First-principles data

cubic Pt<sub>4</sub>C (space group Pm-3m) was studied in PBE, where its formation energy per atom equals 0.45 eV/atom.